{"compound": "rhombohedral GeSe", "space_group": "R3m", "expt.": "GeSe (orthorhombic, Pnma): band gap 1.1 eV (indirect)", "method": "r2SCAN+rVV10", "calculated band gap Eg [eV]": 0.48}